[r2SCAN+SOC] HfNiAl (space group P-62m), r²SCAN geometry: mean Fermi velocity v_F = 4.36 ×10⁵ m/s
[r2SCAN with HSE06 band edges] 3C-SiC (space group F-43m), Cu interstitial (Cu_i) (remark: a lower state may be missing): upper limit of the stable charge-state range = 1 e, q_min (lowest stable charge state) = 0.00 e